Computed values

Y2NiSn6 (space group Cmmm) / r²SCAN / imaginary part of the dielectric constant due to interband transitions at 0.5 eV 53 / imaginary part of the dielectric constant due to interband transitions at 0.75 eV 48 / imaginary part of the dielectric constant due to interband transitions at 1 eV 34 / imaginary part of the dielectric constant due to interband transitions at 1.25 eV 30 / imaginary part of the dielectric constant due to interband transitions at 1.5 eV 31 / imaginary part of the dielectric constant due to interband transitions at 2 eV 23